First-principles data

We ran PBEsol on ruthenium replacing tantalum at the 71-degree mixed (1/2)⟨111⟩ dislocation in tantalum (Ta) (Im-3m) (b = 1/2⟨111⟩, line direction ⟨111⟩, slip plane (110), defect spacing of 8.5 Å along the line) and found that its shortest bond length of Ru at the dislocation core is 2.49 Å, its Löwdin atomic charge of Ru at the dislocation core is 0.17 e, its distance from the dislocation core center to the most stable site is 1.4 Å and its percentage excess in Voronoi volume at its preferred site in the pristine core is -4.4 %.